Formula & Space group & Theory & Lowest optical phonon frequency ω_opt(Γ) [1/cm] & ω_max(Γ) with LO–TO splitting [1/cm] \\
\hline
BeF2 & P41212 & r2SCAN+rVV10 & 50 & 1007 \\